Calculated properties

NiMnP2O7 [C2]; r2SCAN+U; average on-site harmonic force constant for nickel: 176 N/m; average on-site harmonic force constant for manganese: 138 N/m; average on-site harmonic force constant for phosphorus: 1001 N/m; average on-site harmonic force constant for oxygen: 364 N/m
Li2WO3(TeO3) [P21/c]; DFT (r2SCAN); average on-site harmonic force constant for lithium: 54 N/m; average on-site harmonic force constant for tungsten: 859 N/m; average on-site harmonic force constant for tellurium: 445 N/m; average on-site harmonic force constant for oxygen: 250 N/m
Nb2PdSe2S4 [C2/m, monoclinic]; r2SCAN+rVV10; average on-site harmonic force constant for palladium: 188 N/m; average on-site harmonic force constant for niobium: 277 N/m; average on-site harmonic force constant for selenium: 143 N/m; average on-site harmonic force constant for sulfur: 156 N/m
BaSr2Si3O9 [P-1]; DFT (r2SCAN); average on-site harmonic force constant for barium: 90 N/m; average on-site harmonic force constant for strontium: 126 N/m; average on-site harmonic force constant for silicon: 736 N/m; average on-site harmonic force constant for oxygen: 297 N/m
Ba2SrSi6O12N2 [P-3, trigonal]; DFT (r2SCAN); average on-site harmonic force constant for barium: 76 N/m; average on-site harmonic force constant for strontium: 86 N/m; average on-site harmonic force constant for silicon: 726 N/m; average on-site harmonic force constant for oxygen: 324 N/m; average on-site harmonic force constant for nitrogen: 493 N/m
Ba3Al2Sn2 [Immm]; DFT (r2SCAN); average on-site harmonic force constant for barium: 47 N/m; average on-site harmonic force constant for aluminum: 85 N/m; average on-site harmonic force constant for tin: 72 N/m
ordered Sn0.5Ge0.5S [Pmc21, orthorhombic]; r2SCAN+rVV10; average on-site harmonic force constant for tin: 82 N/m; average on-site harmonic force constant for germanium: 99 N/m; average on-site harmonic force constant for sulfur: 95 N/m
AgGaTeSe [I212121, orthorhombic]; r2SCAN+rVV10; average on-site harmonic force constant for silver: 50 N/m; average on-site harmonic force constant for gallium: 138 N/m; average on-site harmonic force constant for tellurium: 129 N/m; average on-site harmonic force constant for selenium: 122 N/m
orthorhombic perovskite NaMgH3; DFT (r2SCAN); average on-site harmonic force constant for sodium: 36 N/m; average on-site harmonic force constant for magnesium: 120 N/m; average on-site harmonic force constant for hydrogen: 55 N/m
AgCrSnSe4 [Imma, orthorhombic]; DFT (r2SCAN); average on-site harmonic force constant for silver: 58 N/m; average on-site harmonic force constant for chromium: 151 N/m; average on-site harmonic force constant for tin: 135 N/m; average on-site harmonic force constant for selenium: 120 N/m
Ca2BeGe2O7 [P-421m, tetragonal]; DFT (r2SCAN); average on-site harmonic force constant for calcium: 114 N/m; average on-site harmonic force constant for beryllium: 250 N/m; average on-site harmonic force constant for germanium: 613 N/m; average on-site harmonic force constant for oxygen: 262 N/m
CdGaSbS [R3m]; r2SCAN+rVV10; average on-site harmonic force constant for cadmium: 80 N/m; average on-site harmonic force constant for gallium: 153 N/m; average on-site harmonic force constant for antimony: 161 N/m; average on-site harmonic force constant for sulfur: 118 N/m